First-principles data

| formula | functional | DOS within ~0.4 eV of EF [states/eV per atom] |
|---|---|---|
| CsCl-type CdYb | DFT (PBEsol) | 5.593 |